Simulation summary

Q: What does RPBE ΔSCF on r2SCAN+rVV10 geometries give for a surface Ir atom (bonded to H and 9 Ir, and to B of the adsorbate; 0.1 Å above the adsorbate-free surface's top heavy atom; one of 3 alike) beside intact adsorbed BH3 on bare Ir(111) surface (coverage 0.98 per nm²) (remark: its lab check passed, but had no case like this; at best metastable, as a reacted form is lower)?
A: The core-level Ir 4f7/2 binding energy (from the Fermi level, calibrated to one measured line) is 60.66 eV and the core-level Ir 4f7/2 binding-energy shift (relative to the substrate's own line) is -0.15 eV.